O dangling bond (backed by one Si) with F in place of the O near the interface of SiO2 on Si(001) (model 2), d_int = 3.8 Å (in a-SiO2, from interface #2) | r2SCAN (remark: one site in one model; shallow levels aren't counted) | stable defect charge state q from VBM to CBM of Si: 0.00 e
Cu_i in the interfacial region of Si4O5N2 on Si(001), 0.0 Å into the Si from interface 2, bonded to 1 H + 1 N + 1 O + 2 Si at charge +1 | HSE06 (remark: one site in one model; shallow levels aren't counted) | stable defect charge state q from VBM to CBM of Si: 1 e
O_i in the interfacial region of Si2N2O on Si(001), depth 0.3 Å in Si (interface 2), bonded to 2 Si in charge state 0 and to 2 Si in charge state -2 | r2SCAN (remark: one site in one model; shallow levels aren't counted) | stable defect charge state q from VBM to CBM of Si: 0.00 e
regular Hf atom (as a self-trapping site) near the interface of HfO2/SiO2 on Si(110), in amorphous HfO2, 1.8 Å away from interface 3, which is the second interface between SiO2 and HfO2, with 5 bonds to O | TASK (remark: one site in one model; shallow levels aren't counted) | stable defect charge state q from VBM to CBM of Si: 0.00 e
nitrogen vacancy with added fluorine near the interface between Si3N4 and (001) silicon, d_int = 2.1 Å (in a-Si3N4, from interface #1) | HISS (remark: one site in one model; shallow levels aren't counted; includes a wider rearrangement of the stack; the defect moves or rebonds away from this site) | stable defect charge state q from VBM to CBM of Si: 0.00 e